1. HZO (HfZrO4) (Pc), sulfur at the oxygen position (S_{O}), polar orthorhombic phase, alternating Hf and Zr (001) planes, 0 charge state, 3-fold coordinated O site, C1 symmetry: PBEsol at r²SCAN's lattice mean distance from S to 2 Hf neighbours (for the defect's S) 2.380 Å